Task: estimate the PBE+D3(BJ) result for Hf2P3I3 in Pm (+0.8% biaxial strain in the (001) plane).
Answer: V/N 25 A^3/atom

Task: estimate the rev-vdW-DF2 result for ordered WSe1.5Te0.5 in P3m1, No. 156 ((0001) biaxial strain, ε = +1%).
Answer: unit-cell parameter a 3.393 Å, cell length c 13.29 Å, mass density 9.181 g/cm^3, nearest-neighbor distance averaged over all atoms 2.588 Å, min. Te–1NN distance 2.723 Å and longest Te–X distance (X = first-shell neighbor) 2.723 Å